Calculated properties

* Co diffusion along the Σ5(310)[001] symmetric tilt GB in bcc Nb: PBEsol (remark: the same calculation in r2SCAN missed its lab check; metastable, as the host can rebuild around the defect) energy of the substitutional Co above the most stable state of Co there 0.30 eV, energy of the Co interstitial or interstitialcy above the most stable state of Co there 0.00 eV
* Co diffusion along the Σ5 (210)[001] symmetric tilt grain boundary in fcc Rh: r2SCAN (remark: this method missed its lab check) energy of the substitutional Co above the most stable state of Co there 0.00 eV, energy of the pair of substitutional Co and a vacancy on Rh sites above the most stable state of Co there 1.14 eV, energy of the Co interstitial or interstitialcy above the most stable state of Co there 0.38 eV